Compound & Symmetry & System & Method & Remark & Result \\
\hline
orthorhombic Si2 Te1 & Cmcm & under an applied pressure of 4 GPa & rVV10 & - & density of states N(E) averaged over approximately EF ± 0.2 eV 0.231 states/eV per atom \\
A15 V3Pt & Pm-3n & [110] axis strained uniaxially by +1.5% & r2SCAN & - & density of states N(E) averaged over approximately EF ± 0.2 eV 1.370 states/eV per atom; strain energy per atom 2.414 meV/atom; uniaxial normal stress (compression negative) 3.808 GPa \\
tetragonal B2 Ga1 Rh2 & I4/mmm & - & LDA & - & density of states N(E) averaged over approximately EF ± 0.2 eV 0.326 states/eV per atom \\
PtZn2In & I-4m2 & - & LDA & - & density of states N(E) averaged over approximately EF ± 0.2 eV 0.163 states/eV per atom; mean Fermi velocity ⟨vF⟩ 11.48 10⁵ m/s \\
orthorhombic Cu5 Pd3 & Cmmm & - & PBEsol & doubtful & density of states N(E) averaged over approximately EF ± 0.2 eV 0.470 states/eV per atom \\
tetragonal As1 Ga1 & I4mm & - & r2SCAN & - & density of states N(E) averaged over approximately EF ± 0.2 eV 0.378 states/eV per atom; mean Fermi velocity ⟨vF⟩ 8.626 10⁵ m/s; intraband plasma frequency ωp (isotropic average) 6.623 eV; in-plane Drude plasma frequency 7.780 eV; c-axis Drude plasma frequency 3.245 eV; direction-averaged ρλ 11.44 10⁻¹⁶ Ω m² \\
Y3IrAg2 & P-3m1 & - & BEEF-vdW & - & density of states N(E) averaged over approximately EF ± 0.2 eV 0.710 states/eV per atom \\
cubic Nb1 Ti1 V1 W1 & F-43m & under an applied pressure of 1.5 GPa & r2SCAN & - & density of states N(E) averaged over approximately EF ± 0.2 eV 1.594 states/eV per atom; mean Fermi velocity ⟨vF⟩ 3.893 10⁵ m/s \\
orthorhombic Al1 Mo1 N2 Ti2 & Imm2 & under an applied pressure of 8 GPa & r2SCAN & - & density of states N(E) averaged over approximately EF ± 0.2 eV 0.622 states/eV per atom \\
TaS2 & P-3m1 & on the lattice of TaSe2 & rVV10 & - & density of states N(E) averaged over approximately EF ± 0.2 eV 0.665 states/eV per atom; mean Fermi velocity ⟨vF⟩ 4.319 10⁵ m/s \\
CoAl4As4Se & R3m & - & PBEsol+SOC & - & density of states N(E) averaged over approximately EF ± 0.2 eV 0.243 states/eV per atom; highest spin moment of any atom 2.153 Bohr magnetons; largest magnitude of the atomic orbital moment μL 0.204 Bohr magnetons \\
tetragonal Ti4 W1 Zn3 & P4/mmm & - & PBEsol+SOC & - & density of states N(E) averaged over approximately EF ± 0.2 eV 0.743 states/eV per atom \\
hexagonal Ag1 Ga1 Zr1 & P-6m2 & at the lattice parameters of ZrAgAl & LDA (VWN) & - & density of states N(E) averaged over approximately EF ± 0.2 eV 0.704 states/eV per atom; mean Fermi velocity ⟨vF⟩ 3.677 10⁵ m/s \\
tetragonal Hf1 Pt2 Zn1 & P4/mmm & - & PBEsol & - & density of states N(E) averaged over approximately EF ± 0.2 eV 0.560 states/eV per atom; Hill shear modulus 59.92 GPa; E_VRH 163.5 GPa; stiffness matrix element C11 245.8 GPa; stiffness matrix element C12 173.8 GPa; stiffness matrix element C13 168.4 GPa \\
orthorhombic Ag4 Ba1 Ge2 Si2 Sr1 & Amm2 & ε_biax = +4.5% in the (001) plane & mBEEF & - & density of states N(E) averaged over approximately EF ± 0.2 eV 0.357 states/eV per atom \\
rhombohedral Ta3 V2 & R-3m & - & PBEsol & - & density of states N(E) averaged over approximately EF ± 0.2 eV 1.491 states/eV per atom; Hill shear modulus 53.94 GPa; E_VRH 148.6 GPa; stiffness matrix element C11 265.0 GPa; stiffness matrix element C12 171.1 GPa; stiffness matrix element C13 166.7 GPa \\
tetragonal C1 Mg1 Mo1 Ni2 & P4/mmm & at the lattice parameters of MgFeNi2C & PBEsol+SOC & - & density of states N(E) averaged over approximately EF ± 0.2 eV 0.908 states/eV per atom; highest spin moment of any atom 0.480 Bohr magnetons; largest magnitude of the atomic orbital moment μL 0.034 Bohr magnetons \\
orthorhombic Mo5 Ta1 & Cmmm & ε_biax = +2% in the (001) plane & AM05 & - & density of states N(E) averaged over approximately EF ± 0.2 eV 0.520 states/eV per atom \\
orthorhombic Ni1 Si2 Y2 Zn1 & Pmm2 & under an applied pressure of 7.5 GPa & HSE06 & doubtful: the cell's symmetry or starting geometry may have kept it from a lower structure & density of states N(E) averaged over approximately EF ± 0.2 eV 0.420 states/eV per atom \\
W2IrNi & P4/mmm & - & HSE06 & - & density of states N(E) averaged over approximately EF ± 0.2 eV 0.484 states/eV per atom; mean Fermi velocity ⟨vF⟩ 6.614 10⁵ m/s \\
orthorhombic Hf1 Nb8 Ti1 & Cmmm & ε_biax = +4.5% in the (010) plane & rev-vdW-DF2 & - & density of states N(E) averaged over approximately EF ± 0.2 eV 1.489 states/eV per atom; strain energy per atom 20.34 meV/atom; average in-plane stress (tensile positive) 4.340 GPa \\
hexagonal N2 Se1 Te1 Zr4 & P-6m2 & - & AM05 & - & density of states N(E) averaged over approximately EF ± 0.2 eV 0.425 states/eV per atom \\
rhombohedral Ge1 Se2 & R-3m & - & r2SCAN+D3(BJ) & doubtful: it relaxed to a cell whose proportions differ from the given one's by over 8% & density of states N(E) averaged over approximately EF ± 0.2 eV 0.267 states/eV per atom; mean Fermi velocity ⟨vF⟩ 3.143 10⁵ m/s \\
rhombohedral B2 O6 Sr1 Tl1 & R-3 & - & LDA & - & density of states N(E) averaged over approximately EF ± 0.2 eV 0.473 states/eV per atom \\